First-principles data

| Crystal | Space group | System | Functional | Remark | Result |
|---|---|---|---|---|---|
| monoclinic hafnium(IV) oxide | - | substitutional C impurity at the O site complexed with a substitutional N impurity at the O site (C_O–N_O), charge 0, spin 1/2, on the O site with 4 Hf at a mean 2.20 Å and the O site with 3 Hf at a mean 2.08 Å, about C1 symmetry, nucleus: O with 3 Hf at 2.02 to 2.14 Å, 2.92 Å from the atom with the most spin | PBEsol on HSE06 geometries | this charge is never the stable one; the sign means little, as η is near 1 | nuclear quadrupole coupling constant of ¹⁷O -0.43 MHz |
| anatase titanium(IV) oxide | No. 141 | vacant Ti site (Va_Ti), charge 0, spin 1, about C1 symmetry, nucleus: O with 2 Ti at 1.80 to 1.82 Å, 3.25 Å from the atom with the most spin | r2SCAN on HSE06 geometries | the state is in doubt | nuclear quadrupole coupling constant of ¹⁷O -0.79 MHz; Voronoi spin population of the atom 0.018 electrons |